PBEsol ΔSCF on r2SCAN+rVV10 geometries gives a surface Ru atom (bonded to 6 Al and 4 Ru, and to O of the adsorbate; 0.1 Å above the adsorbate-free surface's top heavy atom) beside intact adsorbed SOCl2 on bare, unpassivated (110) RuAl (surface concentration Γ = 1.00 nm⁻²) (remark: its lab check passed, but had no case like this; partly dissociated, with a bond stretched by over 18%; its calibration, in a metal, may not carry over; at best metastable, as a reacted form is lower) a binding energy of the Ru 3d5/2 photoemission line (zero at the Fermi level, calibrated using one measured line) of 278.90 eV.
one-shot HSE06 on r2SCAN+rVV10 orbitals and geometries predicts that a free-standing (211) film of 4 cation layers cut from antipolar orthorhombic (Pbca) HfO2 (indexed on a 10.0 × 5.2 × 5.0 Å cell, bare) (remark: this method missed its lab check; the k-mesh can miss a band edge) has an ionisation potential from the bulk valence band maximum averaged over the two faces of 8.36 eV.
rev-vdW-DF2 predicts that SiICH3 on Si-terminated h-MoSi2(10-11) (remark: this method missed its lab check) has a formation energy (gas-phase reference states: CH4, SiH4, HI, H2) of -1.72 eV.
scalar-relativistic CCSD(T) predicts that a single gas-phase pair of neutral O and Hg atoms (head-on impact, CM-frame energies, lowest electronic state obtained) (remark: not checked against measurements) has a distance of closest approach at 1000 eV of 0.4985 angstrom and a distance of closest approach at 3000 eV of 0.336 angstrom.
ωB97M-V//ωB97X-D3(BJ) predicts that the gas-phase dissociative electron attachment e⁻ + Sn(O2CH) → Sn + O2CH⁻ (remark: not checked against measurements; an atom's spin-orbit lowering may be too small) has a thermodynamic energy threshold E_thr at 0 K of 0.65 eV.
r2SCAN gives the ferroelectric orthorhombic phase of ZrO2 with 12.5% Ce on cation sites, the dopants filling neighbouring cation layers perpendicular to [010] one after another (unclamped Zr28Ce4O64 supercell, homogeneous polarization inversion via centrosymmetric Pbcm, O shifting across the cation planes) (remark: not checked against measurements) a barrier height for polarization switching of 142.8 meV per formula unit, an end-point energy difference of the switching path (final minus initial) at fixed dopant arrangement of -0.2 meV per formula unit and a ferroelectric polarization P_s along c, half of the total reversal 2P_s of 73.4 μC/cm2.
harmonic transition-state theory on optB88-vdW//rev-vdW-DF2 predicts that CHC(O)CHC(C)O* → CC(O)CHC(C)O* + H* on Mo(111) (remark: the same calculation in rev-vdW-DF2 missed its lab check on barriers) has a 200 °C forward rate constant, log10(k/s⁻¹) of 3.9, a 300 °C forward rate constant, log10(k/s⁻¹) of 5.6, a 400 °C forward rate constant, log10(k/s⁻¹) of 6.8 and a log10 of the reverse rate constant in s⁻¹ at 300 °C, per site at unit coverages of 5.9.
r2SCAN gives an O atom (neighbours Zn at 1.89 Å (which has 4 O), In at 2.07 Å (5 O), In at 2.23 Å (5 O)) in underdense amorphous InGaZnO4 of density 4.75 g/cm³ (pristine, quenched model 6) (remark: not checked against measurements; a learned potential made the glass) an initial-state O 1s core-level shift (CLS) from the mean O binding energy in the defect-free film of -0.58 eV.
r2SCAN+rVV10//rev-vdW-DF2 predicts that CF3CHO* → CF3CO* + H* on Rh(211) (remark: the same calculation in rev-vdW-DF2 missed its lab check; the slab's lower magnetic state isn't used) has an activation barrier relative to the adsorbed reactant of 0.27 eV and an E_TS − E(gas-phase reactant) of -1.61 eV.
r2SCAN gives Mg segregated at the Σ3 (111)[1-10] symmetric tilt grain boundary in fcc Cu (area per solute atom of 0.66 nm²) (remark: not checked against measurements) an E_seg^FS (substitutional site in bulk Cu → most stable site on either fracture surface, negative = bound) of -0.60 eV.
LAK on r2SCAN geometries predicts that an O atom (bonded to 3 Ga; 3.80 Å from the defect) at interstitial H (charge -1; as a hydroxyl; nearest metals Ga at 2.4 Å, Ga at 2.4 Å, Ga at 2.5 Å, Ga at 2.8 Å and Ga at 3.2 Å) in non-crystalline Ga2O3 (remark: such values missed their lab check; a learned potential made the glass; metals trap two of the electrons, and in HSE06 such forms are almost never as stable as charge +1; includes a lasting rearrangement of the glass) has a ¹⁷O quadrupolar coupling constant C_Q of 5.05 MHz.
HSE06 predicts that Mg and Ge co-doped wurtzite AlN (25% and 25% of cation sites, respectively) (fully relaxed Al24Mg12Ge12N48 supercell, one special quasi-random structure) (remark: this method missed its lab check) has a computed band gap (counting any defect levels) of 3.1 eV.
HSE06+D3(BJ)//r2SCAN+rVV10 gives a 2-atom Ir cluster on bare Si0.5Ge0.5(100), with buckled dimers (p(2×2)) (most stable structure found, including reactions with the surface) (remark: the same calculation in r2SCAN+rVV10 missed its lab check; an atom lies within the surface; may include a change of the surface itself; it reacts with the surface, and a lower structure may well be missing; the program warned about an electronic state) an energy released per atom when isolated adatoms aggregate into the cluster (positive if exothermic) of 0.45 eV.
HSE06+D3(BJ)//r2SCAN+rVV10 predicts that Ir_2 cluster on α-cristobalite SiO2(101) with 4.9 single silanols per nm² (minimum-energy configuration found, non-reacted with the surface) (remark: the same calculation in r2SCAN+rVV10 missed its lab check; may include a change of the surface itself; rests on an intact structure that is metastable against reacting with the surface) has an energy released per atom when isolated adatoms aggregate into the cluster (positive if exothermic) of 1.43 eV and an adatom detachment energy (one atom, final state an isolated adatom) of 2.85 eV.
r2SCAN+rVV10 gives one Re atom on free-standing pristine monolayer 1T-PtSe2 (where it lands) a Bader partial charge of rhenium of 0.93 e, a Hirshfeld atomic spin moment, Re of 1.03 μB, a total magnetization of 1 μB, a minimum Re–Se distance of 2.38 angstrom and a minimum Re–Pt distance of 2.60 angstrom.
transition-state theory on r2SCAN+rVV10 gives the reaction Mo(CO)6 → Mo(CO)5* + CO at a full inhibitor layer of butanoic acid (bound by nPrCOOH + OH* → C4H7O2* + H2O; 4.5 per nm²), less one molecule per cell, on non-crystalline Al2O3 with 7.2 surface OH groups per square nanometer (lateral cell area 1.11 nm², under 10 Pa of gas) (remark: not checked against measurements; an unconfirmed saddle; one patch of a glass that a learned potential made; the reference layer relaxed to a lower form; the slab has a lower form; with estimated vibrations) a log10 A (s⁻¹), reaction from the adsorbed state, 250 °C of 11.4 and a log10 of the rate constant from the adsorbed state in s⁻¹ at 250 °C of -7.4.